{"compound": "(2×2) phase of fcc-site O on Ir(111) at 1/4 ML coverage", "system": "surface Ir atom (bonded to O and 9 Ir, and to Si of the adsorbate; 1.2 Å below the adsorbate-free surface's top heavy atom) beside intact adsorbed SiHCl3, coverage 0.98 per nm²", "method": "PBEsol ΔSCF on r²SCAN+rVV10 geometries", "remark": "its lab check passed, but had no case like this; partly dissociated, with a bond stretched by over 18%; at best metastable, as a reacted form is lower", "BE(Ir 4f7/2) relative to the Fermi edge with single-line experimental calibration [eV]": 60.68, "Ir 4f7/2 binding energy shift relative to the substrate peak [eV]": -0.13}